Q: What does r²SCAN+rVV10 give for the reaction Si-N + NH3 → Si-NH2 + H-N of one molecule with one Si-N bond in a-SiCN:H with 39 at.% H (modeled as Si$_{36}$N$_{22}$C$_{28}$H$_{54}$) (at one 1.79 Å bond picked for a low product, with the attacked Si bonded to 4 N, and the leaving N to 3 Si at angles of 112° and 127° to the bond, in the product) (remark: the glass is a bond-switching model)?
A: The distance from the attacked Si to the leaving N is 3.32 Å, the distance from the attacked Si to the molecule's N is 1.72 Å, the distance from the molecule's N to the transferred H is 3.99 Å and the distance from the leaving N to the transferred H is 1.02 Å.

Q: What does r²SCAN+rVV10 give for the reaction Si-N + HF → Si-F + H-N of one molecule with one Si-N bond in amorphous Si4O5N2 (at one 1.71 Å bond picked as typical, with the attacked Si bonded to 1 O and 3 N, and the leaving N to 3 Si at angles of 113° and 119° to the bond, with the molecule beside it, before it reacts) (remark: a learned potential made the glass)?
A: The distance from the attacked Si to the leaving N is 1.71 Å, the distance from the attacked Si to the molecule's F is 3.39 Å, the distance from the molecule's F to the transferred H is 0.95 Å and the distance from the leaving N to the transferred H is 3.45 Å.

Task: estimate the r²SCAN+rVV10 result for the reaction Si-N + HF → Si-F + H-N of one molecule with one Si-N bond in amorphous SiOCN with 11% H (modelled as Si40O40N18C10H14) (at one 1.73 Å bond picked for a low transition state, with the attacked Si bonded to 3 O and 1 N, and the leaving N to 1 H and 2 Si at angles of 116° and 116° to the bond, with the molecule beside it, before it reacts) (remark: the glass is a bond-switching model).
Answer: distance from the attacked Si to the leaving N 1.77 Å, distance from the attacked Si to the molecule's F 3.54 Å, distance from the molecule's F to the transferred H 1.04 Å and distance from the leaving N to the transferred H 1.45 Å

Q: What does r²SCAN+rVV10 give for the reaction Si-N + H2O → Si-OH + H-N of one molecule with one Si-N bond in amorphous SiN:H network in which H makes up 20% of the atoms (Si$_{44}$N$_{62}$H$_{26}$ cell) (at one 1.79 Å bond picked for a low transition state and for a low product, with the attacked Si bonded to 1 H and 3 N, and the leaving N to 1 H and 2 Si at angles of 109° and 136° to the bond, with the molecule beside it, before it reacts) (remark: the glass is a bond-switching model)?
A: The distance from the attacked Si to the leaving N is 1.77 Å, the distance from the attacked Si to the molecule's O is 3.30 Å, the distance from the molecule's O to the transferred H is 0.98 Å and the distance from the leaving N to the transferred H is 2.96 Å.

Task: estimate the r²SCAN+rVV10 result for the reaction Si-N + HBr → Si-Br + H-N of one molecule with one Si-N bond in amorphous Si$_2$N$_2$O network (at one 1.87 Å bond picked for a low product, with the attacked Si bonded to 1 O and 3 N, and the leaving N to 3 Si at angles of 89° and 153° to the bond, in the product) (remark: a learned potential made the glass).
Answer: distance from the attacked Si to the leaving N 3.08 Å, distance from the attacked Si to the molecule's Br 2.27 Å, distance from the molecule's Br to the transferred H 3.28 Å and distance from the leaving N to the transferred H 1.01 Å

Task: estimate the r²SCAN+rVV10 result for the reaction Si-N + NH3 → Si-NH2 + H-N of one molecule with one Si-N bond in a-SiCN:H with 21 at.% H (modeled as Si$_{46}$N$_{32}$C$_{26}$H$_{28}$) (at one 1.81 Å bond picked as typical, with the attacked Si bonded to 3 N and 1 C, and the leaving N to 3 Si at angles of 113° and 121° to the bond, at the transition state) (remark: the glass is a bond-switching model; other bonds change too; the search may have missed a lower form).
Answer: distance from the attacked Si to the leaving N 2.05 Å, distance from the attacked Si to the molecule's N 2.53 Å, distance from the molecule's N to the transferred H 2.01 Å and distance from the leaving N to the transferred H 1.03 Å

Q: What does r²SCAN+rVV10 give for the reaction Si-N + NH3 → Si-NH2 + H-N of one molecule with one Si-N bond in amorphous Hf$_2$Si$_2$O$_5$N$_2$ network (at one 1.78 Å bond picked for a low transition state, with the attacked Si bonded to 2 O and 2 N, and the leaving N to 1 Si and 3 Hf at angles of 98°, 112° and 136° to the bond, with the molecule beside it, before it reacts) (remark: a learned potential made the glass; other bonds change too)?
A: The distance from the attacked Si to the leaving N is 1.77 Å, the distance from the attacked Si to the molecule's N is 3.51 Å, the distance from the molecule's N to the transferred H is 1.02 Å and the distance from the leaving N to the transferred H is 3.48 Å.

Task: estimate the r²SCAN+rVV10 result for the reaction Si-N + HF → Si-F + H-N of one molecule with one Si-N bond in amorphous Si$_3$N$_4$ network (at one 1.78 Å bond picked for a low transition state, with the attacked Si bonded to 4 N, and the leaving N to 3 Si at angles of 116° and 125° to the bond, with the molecule beside it, before it reacts) (remark: a learned potential made the glass).
Answer: distance from the attacked Si to the leaving N 1.78 Å, distance from the attacked Si to the molecule's F 2.90 Å, distance from the molecule's F to the transferred H 1.04 Å and distance from the leaving N to the transferred H 3.28 Å

Task: estimate the r²SCAN+rVV10 result for the reaction Si-N + NH3 → Si-NH2 + H-N of one molecule with one Si-N bond in silicon-rich hydrogenated amorphous silicon nitride (SiN:H) with 13% H (modelled as Si52N56H16) (at one 1.78 Å bond picked as typical, with the attacked Si bonded to 3 N and 1 Si, and the leaving N to 3 Si at angles of 116° and 122° to the bond, with the molecule beside it, before it reacts) (remark: the glass is a bond-switching model).
Answer: distance from the attacked Si to the leaving N 1.79 Å, distance from the attacked Si to the molecule's N 3.77 Å, distance from the molecule's N to the transferred H 1.02 Å and distance from the leaving N to the transferred H 4.11 Å

Task: estimate the r²SCAN+rVV10 result for the reaction Si-N + H2O → Si-OH + H-N of one molecule with one Si-N bond in amorphous SiBCN (hydrogen content 8 at.%, cell composition Si$_{28}$B$_{24}$N$_{54}$C$_8$H$_{10}$) (at one 1.74 Å bond picked as typical, with the attacked Si bonded to 4 N, and the leaving N to 1 B and 2 Si at angles of 116° and 121° to the bond, with the molecule beside it, before it reacts) (remark: the glass is a bond-switching model; other bonds change too).
Answer: distance from the attacked Si to the leaving N 1.78 Å, distance from the attacked Si to the molecule's O 2.19 Å, distance from the molecule's O to the transferred H 0.99 Å and distance from the leaving N to the transferred H 2.39 Å